Calculated properties

DFT-r2SCAN run on SmCo2Ge2 in I4/mmm, tetragonal finished: per-atom electron population of the occupied Ge(4p) states = 3.0, occupied Ge 4p band center relative to the Fermi level = -3.43 eV
DFT-r2SCAN run on Zr6AlTe2 in P-62m, hexagonal finished: per-atom electron population of the occupied Zr(4d) states = 3.2, occupied Zr 4d band center relative to the Fermi level = -1.98 eV, per-atom electron population of the occupied Al(3p) states = 2.4, occupied Al 3p band center relative to the Fermi level = -2.33 eV, per-atom electron population of the occupied Te(5s) states = 1.6, occupied Te 5s band center relative to the Fermi level = -13.37 eV
DFT-r2SCAN run on HfV6Ge6 in P6/mmm, hexagonal finished: per-atom electron population of the occupied Hf(5d) states = 3.1, occupied Hf 5d band center relative to the Fermi level = -2.69 eV, per-atom electron population of the occupied V(3d) states = 4.0, occupied V 3d band center relative to the Fermi level = -1.98 eV, per-atom electron population of the occupied Ge(4s) states = 1.4, occupied Ge 4s band center relative to the Fermi level = -9.11 eV
DFT-r2SCAN run on Sc2Fe3Al in P63/mmc, hexagonal finished: per-atom electron population of the occupied Sc(3d) states = 1.9, occupied Sc 3d band center relative to the Fermi level = -1.50 eV, per-atom electron population of the occupied Fe(3d) states = 6.8, occupied Fe 3d band center relative to the Fermi level = -2.12 eV, per-atom electron population of the occupied Al(3p) states = 2.7, occupied Al 3p band center relative to the Fermi level = -2.60 eV